DFT results

According to r2SCAN on r2SCAN+rVV10 geometries, intact adsorbed SiH3(NiPr2) on Mo(110) slab with a p(2×1) array of O adatoms in threefold-coordinated hollows (½ monolayer) (coverage 0.89 per nm²) (remark: at best metastable, as a reacted form is lower) has a Φ_(surface+adsorbate) of 4.13 eV.
At the r2SCAN on r2SCAN+rVV10 geometries level, intact adsorbed Si(OEt)4 on bare Ru(0001) slab (coverage 0.99 per nm²) shows a Φ_(surface+adsorbate) of 2.73 eV.
According to r2SCAN on r2SCAN+rVV10 geometries, intact adsorbed acetylacetone (enol) on bare W(110) slab (coverage 0.88 per nm²) has a Φ_(surface+adsorbate) of 3.86 eV.
At the r2SCAN on r2SCAN+rVV10 geometries level, reacted Sn(NMe2)4 (split into C6H20N3Sn (with H2 from the slab, with no bond to the surface) and C2H7N (with H from the slab, with no bond to the surface)) on (111)-oriented TiN with O on every N site of the next growth layer and H attached to one of every three such O atoms (coverage 1.08 per nm²) (remark: an idealized termination; other products may be lower) shows a Φ_(surface+adsorbate) of 3.44 eV.
At the r2SCAN on r2SCAN+rVV10 geometries level, intact adsorbed SiH2(NMe2)2 on bare RuAl(110) (coverage 1.00 per nm²) (remark: at best metastable, as a reacted form is lower) shows a Φ_(surface+adsorbate) of 3.96 eV.
At the r2SCAN on r2SCAN+rVV10 geometries level, adsorbed atomic N on (2×2) phase of fcc-site O on Ir(111) at 1/4 ML coverage (coverage 0.98 per nm²) shows a Φ_(surface+adsorbate) of 5.88 eV.
At the r2SCAN on r2SCAN+rVV10 geometries level, the adsorbed product of the step MoO2Cl* → MoO2* + Cl* (earlier: MoO2Cl2 dissociates at its bond to Cl) on bare Cu(111) slab (coverage 1.14 per nm²) (remark: the product may have lower forms) shows a Φ_(surface+adsorbate) of 5.79 eV.
At the r2SCAN on r2SCAN+rVV10 geometries level, reacted GeCl4 (split into Cl3Ge (on Co and Si) and Cl (on Co and Si)) on Si-terminated bare CoSi2(111) surface (outermost trilayer Si-Co-Si) (coverage 0.91 per nm²) (remark: other products may be lower) shows a Φ_(surface+adsorbate) of 5.38 eV.